* NiVO3 [No. 148]: MACE-MPA-0 (machine-learned potential) average volume per atom 10.3 Å³ per atom
* In2AlGa3Se6 [No. 2], P-1 order with 20% unlike pairs: DFT (LDA) (remark: doubtful: it includes the strain energy of another functional's geometry) total energy with respect to the Cm-ordered phase 7.239 meV per atom
* SrRhF6 [R-3m]: DFT (PBEsol) electronic density of states near the Fermi level (within about 0.2 eV) 0.834 states/eV per atom, spin polarization P close to the Fermi level -96.91 %, highest spin moment of any atom 0.572 Bohr magnetons
* ScAl6BAs8 [No. 156]: SevenNet-l3i5 (machine-learned potential) bulk modulus B0 67 GPa